PET-OMAD-S (machine-learned potential) run on Pt2AgCu (P4mm) finished: ΔHf = 0.0 eV/atom
PBEsol run on LiYOS (P4/nmm, #129) finished: ΔHf = -2.5 eV/atom
SevenNet-0 (machine-learned potential) run on SrOF (C2/m, #12) finished: ΔHf = -2.9 eV/atom
PET-OMat-S (machine-learned potential) run on Ti2CuAl3 (Cmmm) finished: ΔHf = -0.4 eV/atom
HSE06 run on Ti6NbMoC4 (R3m) finished: ΔHf = -0.7 eV/atom
r2SCAN+SOC run on V₂PdGa (P4/mmm, #123) finished: ΔHf = -0.3 eV/atom
HSE06 run on Ni3WB4 (Cm) finished: ΔHf = -0.2 eV/atom
HSE06 run on SrAuPtSi₂ (I-4m2, #119) finished: ΔHf = -0.7 eV/atom